Calculated properties

Within r2SCAN shifted to the HSE06 gap, CeAgO(AsO4) (C2/c, no. 15) is found to have a refractive index at 589 nm (perpendicular to the bc plane) of 1.89, a refractive index at 589 nm (along b) of 1.97 and a refractive index at 589 nm (along c) of 2.07. Within r2SCAN shifted to the HSE06 gap, Na7NbP4 (Pmn21, no. 31) is found to have a refractive index at 589 nm (along a) of 3.45, a refractive index at 589 nm (along b) of 3.55 and a refractive index at 589 nm (along c) of 3.62. iron(III) oxyfluoride (Pnma, no. 62) was studied in r2SCAN+U shifted to the HSE06 gap, where its refractive index at 589 nm (along a) equals 1.85, its refractive index at 589 nm (along b) equals 2.04 and its refractive index at 589 nm (along c) equals 2.03. Within r2SCAN shifted to the HSE06 gap, K2In2B2P4O16(OH)2 (P-1, no. 2) is found to have a refractive index at 589 nm (at 45° from b) of 1.60, a refractive index at 589 nm (at 35° from c) of 1.61 and a refractive index at 589 nm (at 36° from a) of 1.61. Cu2MgTiSe4 (I-42m) was studied in r2SCAN shifted to the HSE06 gap, where its refractive index at 589 nm (across c) equals 3.45 and its refractive index at 589 nm (along c) equals 4.08. Within r2SCAN shifted to the HSE06 gap, CsSnSbF6 (P3) is found to have a refractive index at 589 nm (across c) of 1.67 and a refractive index at 589 nm (along c) of 1.59. Within r2SCAN+rVV10 shifted to the HSE06 gap, CdZnTe2 (P-4m2, no. 115) is found to have a refractive index at 589 nm (across c) of 3.05 and a refractive index at 589 nm (along c) of 3.09. Within r2SCAN+rVV10 shifted to the HSE06 gap, Er2CI2 (P-3m1, no. 164) is found to have a refractive index at 589 nm (across c) of 2.70 and a refractive index at 589 nm (along c) of 2.83. (NH4)2Fe(C2O4)Cl3·2H2O (P21/m, no. 11) was studied in r2SCAN+U+rVV10 shifted to the HSE06 gap, where its refractive index at 589 nm (nearly perpendicular to the ab plane) equals 1.59, its refractive index at 589 nm (along b) equals 1.67 and its refractive index at 589 nm (at 3° from a) equals 1.75. KCeCr2O8 (P-3m1, no. 164) was studied in r2SCAN+U shifted to the HSE06 gap, where its refractive index at 589 nm (across c) equals 1.90 and its refractive index at 589 nm (along c) equals 1.98. TlAgBiCl6 (C2, no. 5) was studied in r2SCAN+rVV10 shifted to the HSE06 gap, where its refractive index at 589 nm (at 39° from a) equals 1.29, its refractive index at 589 nm (along b) equals 1.74 and its refractive index at 589 nm (at 35° from c) equals 1.85. KBi3O4Cl2 (Amm2, no. 38) was studied in r2SCAN shifted to the HSE06 gap + spin-orbit coupling, where its refractive index at 589 nm (along a) equals 2.31, its refractive index at 589 nm (along b) equals 2.31 and its refractive index at 589 nm (along c) equals 2.11. BaGa2As2 (P2/m, no. 10) was studied in r2SCAN+rVV10 shifted to the HSE06 gap, where its refractive index at 589 nm (at 20° from a) equals 4.23, its refractive index at 589 nm (along b) equals 4.42 and its refractive index at 589 nm (at 13° from c) equals 4.55. RbGaPH (P3m1, no. 156) was studied in r2SCAN shifted to the HSE06 gap, where its refractive index at 589 nm (across c) equals 2.77 and its refractive index at 589 nm (along c) equals 2.32. scandium(III) oxide (Pna21, no. 33) was studied in r2SCAN shifted to the HSE06 gap, where its refractive index at 589 nm (along a) equals 2.03, its refractive index at 589 nm (along b) equals 1.99 and its refractive index at 589 nm (along c) equals 1.97. In the lab, Sc2O3 (cubic, Ia-3) shows a refractive index of 1.9943 (at 589 nm) and a refractive index of 1.964. Within r2SCAN shifted to the HSE06 gap, GaAl(PO4)2 (C2, no. 5) is found to have a refractive index at 589 nm (nearly perpendicular to the bc plane) of 1.51, a refractive index at 589 nm (along b) of 1.52 and a refractive index at 589 nm (at 3° from c) of 1.52. HgZnTe2 (Pmc21, no. 26) was studied in r2SCAN+rVV10 shifted to the HSE06 gap, where its refractive index at 589 nm (along a) equals 3.32, its refractive index at 589 nm (along b) equals 3.35 and its refractive index at 589 nm (along c) equals 3.36. Within r2SCAN+U+rVV10 shifted to the HSE06 gap, Li2HgMnBr6 (R3) is found to have a refractive index at 589 nm (across c) of 2.18 and a refractive index at 589 nm (along c) of 2.16. CsAuPaTe3 (Cmcm, no. 63) was studied in r2SCAN+rVV10 shifted to the HSE06 gap, where its refractive index at 589 nm (along a) equals 2.99, its refractive index at 589 nm (along b) equals 2.71 and its refractive index at 589 nm (along c) equals 3.14. Within r2SCAN+rVV10 shifted to the HSE06 gap, C6H3N2SBr (P-1) is found to have a refractive index at 589 nm (at 18° from a) of 1.64, a refractive index at 589 nm (at 42° from b) of 2.24 and a refractive index at 589 nm (at 28° from c) of 2.38. Within r2SCAN+U+rVV10 shifted to the HSE06 gap, InVI2F (P4/mmm, no. 123) is found to have a refractive index at 589 nm (across c) of 2.84 and a refractive index at 589 nm (along c) of 2.75. C6H4BrNO3 (P21/c, no. 14) was studied in r2SCAN+rVV10 shifted to the HSE06 gap, where its refractive index at 589 nm (at 30° from a) equals 1.57, its refractive index at 589 nm (along b) equals 2.58 and its refractive index at 589 nm (at 46° from c) equals 3.34. Pb6LaO7Br (Cmcm) was studied in r2SCAN+rVV10 shifted to the HSE06 gap, where its refractive index at 589 nm (along a) equals 2.43, its refractive index at 589 nm (along b) equals 2.44 and its refractive index at 589 nm (along c) equals 2.51. Within r2SCAN shifted to the HSE06 gap + spin-orbit coupling, Li2Sc2Pd2PbSn (P-4m2, no. 115) is found to have a refractive index at 589 nm (across c) of 4.58 and a refractive index at 589 nm (along c) of 4.55.